Computed values

| Formula | Symmetry | Functional | Result |
|---|---|---|---|
| Bi4GaTe7 | P-3m1 | r2SCAN+rVV10 | energy width of the hyperbolic regime 0.00 eV; metric chroma (C*) 6; CIE L* 85; a* -2; b* value -5; lowest principal plasma energy 0.99 eV |
| YMg2Cr3S8 | R-3m | DFT (r2SCAN) | total magnetic moment per atom 0.00 μ_B/atom |